[MACE-MPA-0 (machine-learned potential)] BePb₄S₅ in R3̄m, #166: lowest zone-centre optic mode frequency (negative when imaginary) = -337.0 cm⁻¹
[GGA-PBEsol] BaFePdP2 in F222: aggregate compressional wave velocity VP = 4.566 km s⁻¹, shear sound speed (polycrystalline) = 2.545 km s⁻¹, Debye temperature derived from elastic moduli = 316.0 K